{"formula": "bare molybdenum(110)", "case": "reaction Si(OH)(OtBu)3 → Si(OtBu)3* + OH* (Si(OH)(OtBu)3 = tris(tert-butoxy)(hydroxy)silane) at a full inhibitor layer of (dimethylamino)trimethylsilane (bound by SiMe3(NMe2) → SiC5H14N* + ½ H2; 2.0 per nm²), 1.54 nm² surface unit cell, gas-phase pressure of 10 Pa", "xc": "transition-state theory on r2SCAN+rVV10", "remark": "not checked against measurements; from a constrained structure, not a true saddle; the inhibitors move aside, over an unknown barrier; with estimated vibrations", "Arrhenius activation energy of the reaction from the adsorbed state (250 °C) [eV]": 1.72, "log10 of the prefactor of the reaction from the adsorbed state in s⁻¹ (250 °C)": 12.2, "log10 of the rate constant of the reaction from the adsorbed state in s⁻¹ (250 °C)": -4.4, "log10 of the reaction probability per collision (250 °C)": -17.9}
{"formula": "a-TiO2 (4.1 OH nm⁻²) bearing O-Ru(dmpd)* from O-H* + Ru(dmpd)2 → O-Ru(dmpd)* + Hdmpd", "case": "reaction Ru(dmpd)* + H2 → RuH(dmpd)* + H* (with that H on an atom that held the fragment), 1.46 nm² surface unit cell, gas-phase pressure of 10 Pa", "xc": "transition-state theory on r2SCAN+rVV10", "remark": "not checked against measurements; one patch of a glass that a learned potential made; the precursor's own reaction is doubtful", "Arrhenius activation energy of the reaction from the adsorbed state (250 °C) [eV]": 0.51, "log10 of the prefactor of the reaction from the adsorbed state in s⁻¹ (250 °C)": 12.7, "log10 of the rate constant of the reaction from the adsorbed state in s⁻¹ (250 °C)": 7.8, "log10 of the reverse rate constant in s⁻¹ (250 °C)": 6.8, "log10 of the forward rate per site in s⁻¹, ignoring the reverse reaction (250 °C)": 1.2}
{"formula": "bare TiN(100) surface", "case": "reaction Ru(EtCp)2 → C14H17Ru* + H* (by C-H scission, on the surface's metal atoms; Ru(EtCp)2 = bis(ethylcyclopentadienyl)ruthenium) at a full inhibitor layer of 1-octanethiol (bound by OctSH → C8H17S* + ½ H2; 5.6 per nm²), less one molecule per cell,, 1.78 nm² surface unit cell, gas-phase pressure of 10 Pa", "xc": "transition-state theory on optB88-vdW//r2SCAN+rVV10", "remark": "not checked against measurements; from a constrained structure, not a true saddle; the reference layer relaxed to a lower form; with estimated vibrations", "Arrhenius activation energy of the reaction from the adsorbed state (250 °C) [eV]": 2.96, "log10 of the rate constant of the reaction from the adsorbed state in s⁻¹ (250 °C)": -15.0, "log10 of the reaction probability per collision (250 °C)": -26.7}
{"formula": "amorphous SiO2 surface with an OH density of 4.1 nm⁻²", "case": "reaction O-H* + NiCp2 → O-Ni(C5H5)* + CpH (NiCp2 = bis(cyclopentadienyl)nickel) at a full inhibitor layer of (dimethylamino)trimethylsilane (bound by SiMe3(NMe2) + H* → SiC3H9* + C2H7N; 2.8 per nm²), 1.45 nm² surface unit cell, gas-phase pressure of 10 Pa", "xc": "transition-state theory on HSE06-D3(BJ)//r2SCAN+rVV10", "remark": "not checked against measurements; one patch of a glass that a learned potential made; the slab has a lower form; with estimated vibrations", "Arrhenius activation energy of the reaction from the adsorbed state (250 °C) [eV]": 2.73, "log10 of the rate constant of the reaction from the adsorbed state in s⁻¹ (250 °C)": -14.0, "log10 of the reverse rate constant in s⁻¹ (250 °C)": 4.3, "log10 of the reaction probability per collision (250 °C)": -25.7}
{"formula": "bare TaN(100), cubic phase, distorted", "case": "reaction [C2H5O]* + Hf(NMe2)4 → NMe2* + [C2H5O]Hf(NMe2)3 (Hf(NMe2)4 = tetrakis(dimethylamido)hafnium) at a full inhibitor layer of ethanol (bound by EtOH → C2H5O* + ½ H2; 7.8 per nm²), 1.54 nm² surface unit cell, gas-phase pressure of 10 Pa", "xc": "transition-state theory on optB88-vdW//r2SCAN+rVV10", "remark": "not checked against measurements; a structure isn't fully relaxed; a surface atom is drawn up, over an unknown barrier; from a constrained structure, not a true saddle; its electronic state is in doubt; the ideal slab's distortion is peculiar to this cell; with estimated vibrations", "Arrhenius activation energy of the reaction from the adsorbed state (250 °C) [eV]": 4.17, "log10 of the rate constant of the reaction from the adsorbed state in s⁻¹ (250 °C)": -33.6, "log10 of the reaction probability per collision (250 °C)": -46.3}
{"formula": "amorphous Al2O3 with 7.2 OH per nm²", "case": "reaction O-H* + MoO2(acac)2 → O-MoO2(acac)* + Hacac (MoO2(acac)2 = bis(acetylacetonato)dioxomolybdenum) at a full inhibitor layer of (dimethylamino)trimethylsilane (bound by SiMe3(NMe2) + H* → SiC3H9* + C2H7N; 2.7 per nm²), 1.11 nm² cell, gas at 10 Pa", "xc": "transition-state theory on rev-vdW-DF2//r2SCAN+rVV10", "remark": "not checked against measurements; from a constrained structure, not a true saddle; one patch of a glass that a learned potential made; the slab has a lower form; the true top may be higher; with estimated vibrations", "Arrhenius activation energy of the reaction from the adsorbed state (250 °C) [eV]": 1.35, "log10 of the rate constant of the reaction from the adsorbed state in s⁻¹ (250 °C)": -2.9, "log10 of the reverse rate constant in s⁻¹ (250 °C)": 1.2, "log10 of the reaction probability per collision (250 °C)": -15.2}
{"formula": "bare W(110)", "case": "reaction HfI4 → HfI3* + I* at a full inhibitor layer of aniline (bound by aniline → C6H6N* + ½ H2; 2.7 per nm²), less one molecule per cell,, 1.48 nm² cell, gas at 10 Pa", "xc": "transition-state theory on r2SCAN+rVV10", "remark": "not checked against measurements; with estimated vibrations", "Arrhenius activation energy of the reaction from the adsorbed state (250 °C) [eV]": 0.75, "log10 of the prefactor of the reaction from the adsorbed state in s⁻¹ (250 °C)": 13.1, "log10 of the rate constant of the reaction from the adsorbed state in s⁻¹ (250 °C)": 5.9, "log10 of the reaction probability per collision (250 °C)": 0.0}
{"formula": "amorphous HfO2 surface with an OH density of 6.7 nm⁻²", "case": "reaction O-H* + HfCpCl3 → O-Hf(C5H5)Cl2* + HCl (HfCpCl3 = trichloro(cyclopentadienyl)hafnium) at a full inhibitor layer of (dimethylamino)trimethylsilane (bound by SiMe3(NMe2) + H* → SiC3H9* + C2H7N; 2.5 per nm²), 1.19 nm² surface unit cell, gas-phase pressure of 10 Pa", "xc": "transition-state theory on r2SCAN+rVV10", "remark": "not checked against measurements; from a constrained structure, not a true saddle; one patch of a glass that a learned potential made; with estimated vibrations", "Arrhenius activation energy of the reaction from the adsorbed state (250 °C) [eV]": 1.43, "log10 of the reaction probability per collision (250 °C)": -14.3}
{"formula": "hydroxylated hexagonal La2O3(0001), with 10.0 OH per nm²", "case": "reaction [C4H9S]* + MoCl5 → Cl* + [C4H9S]MoCl4 at a full inhibitor layer of butanethiol (bound by BuSH + OH* → C4H9S* + H2O; 5.8 per nm²), 1.20 nm² cell, gas at 10 Pa", "xc": "transition-state theory on HSE06-D3(BJ)//r2SCAN+rVV10", "remark": "not checked against measurements; a higher saddle may lie on the way; an unconfirmed saddle; its electronic state is in doubt; the slab has a lower form; the surface has many forms, and lower ones may exist; with estimated vibrations", "Arrhenius activation energy of the reaction from the adsorbed state (400 °C) [eV]": 2.36, "log10 of the rate constant of the reaction from the adsorbed state in s⁻¹ (400 °C)": -6.2}
{"formula": "bare copper(111)", "case": "reaction [C4H9S]* + Ru(EtCp)(NC4H4) → EtCp* + [C4H9S]Ru(NC4H4) (Ru(EtCp)(NC4H4) = (ethylcyclopentadienyl)(pyrrolyl)ruthenium) at a full inhibitor layer of butanethiol (bound by BuSH → C4H9S* + ½ H2; 6.1 per nm²), less one molecule per cell,, 1.48 nm² surface unit cell, gas-phase pressure of 10 Pa", "xc": "transition-state theory on rev-vdW-DF2//r2SCAN+rVV10", "remark": "not checked against measurements; an inhibitor lifts off the surface, over an unknown barrier; an unconfirmed saddle; includes a rearrangement of the surface; the top may be a constrained point on the way into the layer; with estimated vibrations", "Arrhenius activation energy of the reaction from the adsorbed state (250 °C) [eV]": 2.44, "log10 of the rate constant of the reaction from the adsorbed state in s⁻¹ (250 °C)": -9.8, "log10 of the reaction probability per collision (250 °C)": -25.4}
{"formula": "non-crystalline RuO2 skin on Ru(0001) carrying 3.8 OH groups per nm² (native oxide of ruthenium, modelled)", "case": "reaction O-H* + Hf(NMe2)4 → O-Hf(NMe2)3* + HNMe2 (Hf(NMe2)4 = tetrakis(dimethylamido)hafnium) at a full inhibitor layer of pyridine (bound by pyridine → pyridine*; 1.9 per nm²), 1.57 nm² surface unit cell, gas-phase pressure of 10 Pa", "xc": "transition-state theory on rev-vdW-DF2//r2SCAN+rVV10", "remark": "not checked against measurements; its electronic state is in doubt; one patch of a glass that a learned potential made; the reference layer relaxed to a lower form; with estimated vibrations", "Arrhenius activation energy of the reaction from the adsorbed state (250 °C) [eV]": 0.09, "log10 of the rate constant of the reaction from the adsorbed state in s⁻¹ (250 °C)": 12.2, "log10 of the reverse rate constant in s⁻¹ (250 °C)": 5.8, "log10 of the reaction probability per collision (250 °C)": -0.1}
{"formula": "H-terminated Ge(100)-(2×1), one H per surface dimer atom", "case": "reaction Ge-H* + Ru(tmm)(CO)3 → Ge-Ru(CO)3(tmm·H)* (Ru(tmm)(CO)3 = tricarbonyl(trimethylenemethane)ruthenium), 1.28 nm² surface unit cell, gas-phase pressure of 10 Pa", "xc": "transition-state theory on HSE06-D3(BJ)//r2SCAN+rVV10", "remark": "r2SCAN+rVV10 missed its lab check on sticking probabilities", "Arrhenius activation energy of the reaction from the adsorbed state (250 °C) [eV]": 1.55, "log10 of the rate constant of the reaction from the adsorbed state in s⁻¹ (250 °C)": -1.2, "log10 of the reverse rate constant in s⁻¹ (250 °C)": -7.4, "log10 of the reaction probability per collision (250 °C)": -13.9}
{"formula": "Cu2O(100) with 5.6 bridging OH per nm² (a model of copper's native oxide)", "case": "reaction Ru(EtCp)2 → C14H17Ru* + H* (by C-H scission, and then H2O leaves to the gas; Ru(EtCp)2 = bis(ethylcyclopentadienyl)ruthenium) at a full inhibitor layer of 3-hexyne (bound by hexyne + H* → C6H11*; 2.8 per nm²), 1.43 nm² cell, gas at 10 Pa", "xc": "transition-state theory on rev-vdW-DF2//r2SCAN+rVV10", "remark": "not checked against measurements; from a constrained structure, not a true saddle; the highest top is that of the by-product's leaving; with estimated vibrations", "Arrhenius activation energy of the reaction from the adsorbed state (250 °C) [eV]": 2.37, "log10 of the rate constant of the reaction from the adsorbed state in s⁻¹ (250 °C)": -8.8, "log10 of the reaction probability per collision (250 °C)": -22.0}
{"formula": "bare Ru(0001)", "case": "reaction Ru(tmm)(CO)3 → Ru(tmm)(CO)2* + CO* (Ru(tmm)(CO)3 = tricarbonyl(trimethylenemethane)ruthenium) at a full inhibitor layer of acetone (bound by acetone → C3H5O* + ½ H2; 4.4 per nm²), 1.57 nm² cell, gas at 10 Pa", "xc": "transition-state theory on rev-vdW-DF2//r2SCAN+rVV10", "remark": "not checked against measurements; from a constrained structure, not a true saddle; the inhibitors move aside, over an unknown barrier; the top may be a constrained point on the way into the layer; with estimated vibrations", "Arrhenius activation energy of the reaction from the adsorbed state (250 °C) [eV]": 0.51, "log10 of the rate constant of the reaction from the adsorbed state in s⁻¹ (250 °C)": 7.9, "log10 of the reverse rate constant in s⁻¹ (250 °C)": -5.0, "log10 of the reaction probability per collision (250 °C)": -4.8}
{"formula": "native oxide of molybdenum, modeled as amorphous MoO3 with 4.1 OH per nm²", "case": "reaction [C4H9O3P]H* + MoCl5 → [C4H9O3P]MoCl4* + HCl at a full inhibitor layer of butylphosphonic acid (bound by BuPO3H2 + OH* → PC4H10O3* + H2O; 3.4 per nm²), 1.46 nm² surface unit cell, gas-phase pressure of 10 Pa", "xc": "transition-state theory on optB88-vdW//r2SCAN+rVV10", "remark": "not checked against measurements; from a constrained structure, not a true saddle; one patch of a glass that a learned potential made; the products lie above the transition state; with estimated vibrations", "Arrhenius activation energy of the reaction from the adsorbed state (400 °C) [eV]": 0.70, "log10 of the rate constant of the reaction from the adsorbed state in s⁻¹ (400 °C)": 7.9, "log10 of the reaction probability per collision (400 °C)": -2.7}
{"formula": "OH/H-terminated Si(100)-(2×1) (one of each per dimer, all OH on the same side of the dimer row)", "case": "reaction O-H* + Ru(dmbd)(CO)3 → O-Ru(CO)3(dmbd·H)* (Ru(dmbd)(CO)3 = tricarbonyl(2,3-dimethylbutadiene)ruthenium), 1.18 nm² surface unit cell, gas-phase pressure of 10 Pa", "xc": "transition-state theory on ωB97M-V//r2SCAN+rVV10", "remark": "r2SCAN+rVV10 missed its lab check on sticking probabilities; the saddle may be that of another motion", "Arrhenius activation energy of the reaction from the adsorbed state (250 °C) [eV]": 1.51, "log10 of the rate constant of the reaction from the adsorbed state in s⁻¹ (250 °C)": -2.0, "log10 of the reverse rate constant in s⁻¹ (250 °C)": 1.2, "log10 of the forward rate per site in s⁻¹, ignoring the reverse reaction (250 °C)": -10.1}